DFT results

a tunnelling model on HSE06 with spin–orbit coupling gives the B-for-Si substitution at plane 3, site 2 (4-fold coordinated by Si) in a-Ti₀.₅₀Si₀.₅₀-on-Si contact sample 22 a log₁₀[ρc/(Ω cm²)] of -9.31. r²SCAN gives S substituting for Ge in plane 5 (site 6, 1 Ge and 3 Si neighbors) at the a-Ti₀.₅₀(Si,Ge)0.50/Si₀.₅Ge₀.₅ interface, wide sample 3 a volume increase due to the dopant of 0.381 Å3, an energy remaining after the dopant is removed of 0.0013 eV and an unsigned residual change in volume following dopant removal of 0.36 Å3.